Calculated properties

neutral Si–N hydrolysis of Si(OH)3-NH2 (Si3N4 cluster model) in water, no further explicit waters, etchant at 1 mol/L, associative path / ωB97M-V/SMD//B3LYP-D4 (remark: this method missed its lab check; ωB97M-V's Si-N barriers are far below those from measured etch rates) / Gibbs free energy of activation ΔG‡ at 25 °C for the greatest climb from the reactants or any previously reached minimum 90.2 kJ/mol / per-bond log10 TST rate (rate in s⁻¹) in water alone at T = 25 °C -3.0